Calculated properties

Compound; Space group; Method; Lowest zone-center optical phonon frequency (negative if imaginary) [cm^-1]
tetragonal Sr2ScS3F; #107; SevenNet-0 (machine-learned potential); -51.00